compound, case, method, remark, result
"interstitial N2 molecule in InGaZnO4 (amorphous, low density, 5.53 g/cm³)", "at a site beside a void where it rests at charge 0 as an N2 molecule, with N bonded to no metal, and N bonded to no metal, Fermi level at the conduction band minimum, against N2 gas", HSE06 (relaxed in HSE06), a learned potential made the glass; not checked against measurements; without dispersion; one site in one model, "E_form, charge state 0 0.07 eV"
CH2C(O)CHC(CH)O adsorbed on Rh(111) with an O precoverage of 6.0 nm⁻², 1.01 nm² cell, r2SCAN+rVV10//rev-vdW-DF2, the same calculation in rev-vdW-DF2 missed its lab check on clean surfaces; the slab's lower magnetic state isn't used, "formation energy referenced to gas-phase CH4, H2O and H2 7.10 eV; weakening of adsorption relative to the clean surface (positive if weaker) 1.07 eV"